{"compound": "single Co adatom on the Co_0.75Pt_0.25 surface alloy on Co(0001) (alloyed in the top layer only)", "method": "RPBE", "remark": "the added element's arrangement is assumed", "shortest distance to an Co atom at the most stable adsorption site [Å]": 2.29, "adatom z coordinate at its ground-state site, with the clean surface's topmost atom at z = 0 [Å]": 1.51, "Bader charge in the most favourable adsorption site [e]": 0.17, "adatom local spin magnetic moment, magnitude, by Hirshfeld analysis at the energetically most favorable site [Bohr magnetons]": 2.17}